Relaxed structures from a DFT study of SiH2(NEt2)2 adsorbed on bare Ta(110)

They can include metastable forms and reference structures, such as a clean host or a free molecule. Learned potentials proposed many of the starting structures, and made any amorphous part.

A slab (C8H22N2SiTa64), relaxed in vdW-DF2 with the first 32 atoms held:
97
Lattice="11.7143 0 0 -3.9048 11.0444 0 0 0 31.8277" pbc="T T F"
Ta 0.976 1.381 5.133
Ta 3.905 1.381 5.133
Ta 6.834 1.381 5.133
Ta 9.762 1.381 5.133
Ta 0 4.142 5.133
Ta 2.928 4.142 5.133
Ta 5.857 4.142 5.133
Ta 8.786 4.142 5.133
Ta -0.976 6.902 5.133
Ta 1.953 6.902 5.133
Ta 4.881 6.902 5.133
Ta 7.809 6.902 5.133
Ta -1.953 9.663 5.133
Ta 0.976 9.663 5.133
Ta 3.905 9.663 5.133
Ta 6.834 9.663 5.133
Ta 0 0 7.525
Ta 2.928 0 7.525
Ta 5.857 0 7.525
Ta 8.786 0 7.525
Ta -0.976 2.761 7.525
Ta 1.953 2.761 7.525
Ta 4.881 2.761 7.525
Ta 7.809 2.761 7.525
Ta -1.953 5.523 7.525
Ta 0.976 5.523 7.525
Ta 3.905 5.523 7.525
Ta 6.834 5.523 7.525
Ta -2.928 8.283 7.525
Ta 0 8.283 7.525
Ta 2.928 8.283 7.525
Ta 5.857 8.283 7.525
Ta 0.974 1.381 9.891
Ta 3.9 1.377 9.9
Ta 6.838 1.379 9.9
Ta 9.766 1.383 9.889
Ta -0.002 4.138 9.889
Ta 2.921 4.134 9.894
Ta 5.841 4.149 9.907
Ta 8.782 4.145 9.907
Ta -0.973 6.9 9.9
Ta 1.961 6.9 9.94
Ta 4.864 6.917 9.918
Ta 7.797 6.916 9.906
Ta -1.951 9.669 9.899
Ta 0.983 9.661 9.913
Ta 3.911 9.657 9.936
Ta 6.836 9.672 9.897
Ta 2.889 0.025 12.198
Ta 5.838 0.027 12.175
Ta 8.791 0.02 12.167
Ta 7.822 2.742 12.196
Ta -0.973 2.756 12.192
Ta 1.965 2.77 12.19
Ta 4.863 2.766 12.179
Ta -1.927 5.519 12.194
Ta 0.955 5.511 12.169
Ta 6.864 5.503 12.177
Ta -0.026 8.294 12.175
Ta 8.772 8.302 12.179
Ta 7.805 11.03 12.192
Ta 3.928 5.525 12.31
Ta 5.857 8.256 12.323
Ta 2.856 8.35 12.463
H 3.72 5.663 14.242
H 5.62 8.352 14.248
Si 4.666 7.012 14.445
N 3.175 8.096 14.873
H 1.83 6.461 14.976
H 1.914 10.645 14.995
H 4.332 9.853 15.133
H 1.108 7.997 15.395
H 4.875 4.426 15.544
H 8.273 6.948 15.454
C 2.001 7.381 15.533
C 3.537 9.342 15.676
H 6.596 4.54 15.835
N 5.538 6.394 15.841
C 2.389 10.329 15.929
C 5.622 4.941 16.15
H 6.315 8.291 16.292
H 6.7 0.178 16.412
C 7.953 6.909 16.498
C 6.457 7.261 16.625
H 3.956 9.028 16.638
H 1.611 9.921 16.575
H 8.177 5.912 16.884
C 2.171 7.033 17.025
H 8.549 7.629 17.066
H 3.075 6.448 17.192
H 1.311 6.436 17.339
C 5.392 4.58 17.632
H 5.423 3.493 17.742
H 6.166 7.237 17.684
H 2.211 7.917 17.663
H 4.419 4.929 17.984
H 6.161 4.999 18.284

A slab (C8H22N2SiTa64), relaxed in rev-vdW-DF2 with the first 32 atoms held:
97
Lattice="11.4314 0 0 -3.8105 10.7776 0 0 0 31.0589" pbc="T T F"
Ta 0.953 1.348 5.009
Ta 3.81 1.348 5.009
Ta 6.669 1.348 5.009
Ta 9.526 1.348 5.009
Ta 0 4.042 5.009
Ta 2.857 4.042 5.009
Ta 5.716 4.042 5.009
Ta 8.573 4.042 5.009
Ta -0.953 6.736 5.009
Ta 1.906 6.736 5.009
Ta 4.763 6.736 5.009
Ta 7.621 6.736 5.009
Ta -1.906 9.43 5.009
Ta 0.953 9.43 5.009
Ta 3.81 9.43 5.009
Ta 6.669 9.43 5.009
Ta 0 0 7.343
Ta 2.857 0 7.343
Ta 5.716 0 7.343
Ta 8.573 0 7.343
Ta -0.953 2.694 7.343
Ta 1.906 2.694 7.343
Ta 4.763 2.694 7.343
Ta 7.621 2.694 7.343
Ta -1.906 5.389 7.343
Ta 0.953 5.389 7.343
Ta 3.81 5.389 7.343
Ta 6.669 5.389 7.343
Ta -2.857 8.083 7.343
Ta 0 8.083 7.343
Ta 2.857 8.083 7.343
Ta 5.716 8.083 7.343
Ta -0.001 4.04 9.643
Ta 8.579 4.047 9.642
Ta 0.955 1.343 9.661
Ta 3.817 1.343 9.665
Ta 6.676 1.346 9.68
Ta 9.517 1.343 9.681
Ta 2.855 4.041 9.657
Ta 5.714 4.043 9.671
Ta -0.951 6.732 9.65
Ta 1.902 6.748 9.675
Ta 4.758 6.732 9.67
Ta 7.625 6.736 9.671
Ta -1.899 9.432 9.66
Ta 0.958 9.423 9.664
Ta 3.811 9.433 9.716
Ta 6.679 9.434 9.674
Ta 2.843 0.023 11.911
Ta 5.72 0.015 11.935
Ta -0.957 2.705 11.869
Ta 1.886 2.681 11.908
Ta 4.689 2.743 11.905
Ta 7.599 2.732 11.914
Ta 6.715 5.332 11.936
Ta -1.893 5.364 11.906
Ta 0.94 5.402 11.87
Ta 3.842 5.398 11.89
Ta 5.864 7.977 11.939
Ta -2.776 8.054 11.929
Ta -0.013 8.091 11.886
Ta -3.757 10.732 11.908
Ta 8.552 0.044 12.055
Ta 2.777 8.079 12.087
H 7.121 1.069 12.967
Si 4.496 8.975 13.864
H 5.782 7.988 13.959
H 7.088 9.93 14.336
H 4.315 6.206 14.383
N 3.178 7.964 14.558
N 5.085 10.469 14.647
H 8.546 2.433 14.735
H 0.477 7.376 14.68
H 1.825 9.534 14.853
H 10.663 0.799 14.95
H 2.672 5.963 14.994
H 6.991 0.441 15.084
C 3.553 6.621 15.073
C 6.505 10.535 15.062
C 2.123 8.618 15.387
C 7.996 0.479 15.529
C 0.888 7.765 15.629
C 8.404 1.935 15.71
H 0.11 8.383 16.099
H 7.609 2.471 16.248
H 9.335 2.047 16.284
H 1.084 6.907 16.289
H 2.556 8.925 16.357
C 4.123 6.608 16.486
C 6.803 10.015 16.463
H 4.12 10.767 16.519
H 5.02 7.242 16.556
H 6.49 8.965 16.57
H -3.545 10.064 16.643
H 4.417 5.581 16.75
H 3.396 6.952 17.236
H 6.305 10.607 17.245

A slab (C8H22N2SiTa64), relaxed in vdW-DF2 with the first 32 atoms held:
97
Lattice="11.7143 0 0 -3.9048 11.0444 0 0 0 31.8277" pbc="T T F"
Ta 0.976 1.381 5.133
Ta 3.905 1.381 5.133
Ta 6.834 1.381 5.133
Ta 9.762 1.381 5.133
Ta 0 4.142 5.133
Ta 2.928 4.142 5.133
Ta 5.857 4.142 5.133
Ta 8.786 4.142 5.133
Ta -0.976 6.902 5.133
Ta 1.953 6.902 5.133
Ta 4.881 6.902 5.133
Ta 7.809 6.902 5.133
Ta -1.953 9.663 5.133
Ta 0.976 9.663 5.133
Ta 3.905 9.663 5.133
Ta 6.834 9.663 5.133
Ta 0 0 7.525
Ta 2.928 0 7.525
Ta 5.857 0 7.525
Ta 8.786 0 7.525
Ta -0.976 2.761 7.525
Ta 1.953 2.761 7.525
Ta 4.881 2.761 7.525
Ta 7.809 2.761 7.525
Ta -1.953 5.523 7.525
Ta 0.976 5.523 7.525
Ta 3.905 5.523 7.525
Ta 6.834 5.523 7.525
Ta -2.928 8.283 7.525
Ta 0 8.283 7.525
Ta 2.928 8.283 7.525
Ta 5.857 8.283 7.525
Ta 0.969 1.375 9.898
Ta 3.904 1.382 9.907
Ta 6.831 1.38 9.907
Ta 9.76 1.374 9.89
Ta -0.007 4.14 9.892
Ta 2.916 4.143 9.889
Ta 8.784 4.143 9.89
Ta 5.852 4.15 9.914
Ta -0.974 6.897 9.896
Ta 1.957 6.925 9.923
Ta 4.886 6.91 9.911
Ta 7.813 6.899 9.916
Ta -1.943 9.664 9.899
Ta 0.981 9.668 9.903
Ta 6.847 9.661 9.891
Ta 3.909 9.652 9.954
Ta 3.906 5.549 12.139
Ta 2.901 0.032 12.191
Ta 5.838 0.053 12.211
Ta 10.731 2.745 12.166
Ta 1.909 2.754 12.194
Ta 4.806 2.817 12.192
Ta 7.792 2.758 12.215
Ta 6.871 5.466 12.22
Ta 9.767 5.482 12.194
Ta 0.974 5.561 12.17
Ta -2.862 8.258 12.204
Ta 0.012 8.306 12.168
Ta 4.872 11.018 12.245
Ta 7.822 10.999 12.199
Ta 6.004 8.238 12.264
Ta 2.852 8.279 12.473
H 7.384 1.011 13.261
H 5.786 8.127 14.278
Si 4.825 9.385 14.418
H 4.21 6.506 14.84
N 3.276 8.407 14.858
H 0.465 8.164 15.09
H 2.098 10.142 15.146
H 9.879 1.833 15.323
H 2.567 6.492 15.447
C 3.51 7.041 15.487
C 2.291 9.215 15.692
H 7.223 8.981 15.761
H 7.821 0.501 15.936
N 5.486 10.152 15.863
H 7.556 10.691 15.929
C 0.954 8.527 15.999
C 6.89 9.886 16.272
C 9.608 1.617 16.359
C 8.768 0.327 16.451
H 0.286 9.254 16.468
H 2.775 9.492 16.634
H 9.022 2.458 16.739
H 1.065 7.683 16.682
H 10.526 1.558 16.947
C 4.069 7.033 16.921
H 5.043 7.521 16.972
H 4.191 5.995 17.238
H 8.52 0.136 17.505
H 3.403 7.524 17.633
C 7.066 9.694 17.792
H 8.11 9.454 18.007
H 6.442 8.877 18.16
H 6.811 10.596 18.352
